Simulation summary

cubic aluminum indium phosphide Al$_3$InP$_4$ (#215) | MACE-MPA-0 (machine-learned potential) | energy of mixing from InP and AlP in the F-43m structure 9.815 meV/atom
AlIn3P4 (P-43m) | HSE06 (remark: doubtful: it includes the strain energy of another functional's geometry) | energy of mixing from InP and AlP in the F-43m structure 8.449 meV/atom